First-principles data

Within PBEsol, a substitutional tellurium dopant (TeGe) in Ge (+1 charge state with 1 unpaired e⁻) (remark: from a small supercell, whose images affect the defect strongly; the host's gap nearly or wholly closes in this functional) is found to have a stretching force constant between Te and Ge (the 3 nearest Ge) of 3.6 eV/Å² and a stretching force constant between Te and Ge (the 4th nearest Ge) of 4.2 eV/Å².